Calculated properties

* Y6GeSb2Se3 (space group C2/m): r²SCAN+rVV10 450 nm reflectance 34 %, 550 nm reflectance 31 %, 633 nm reflectance 32 %, 650 nm reflectance 31 %
* AgGa6Al (space group P-1): r²SCAN real part ε_1 of the complex permittivity for 633 nm light -32, Im(ε) at 633 nm 33